band alignment (HSE06, as a correction to r2SCAN+rVV10) run on Sr2CaTi3O9(110) surface [P4/mmm] (remark: about 1.5 eV less on a face of like energy; the crystal distorts in a learned potential) finished: hybrid-functional (HSE06) hole barrier ΔE_v from GaAs for the most stable surface = 1.90 eV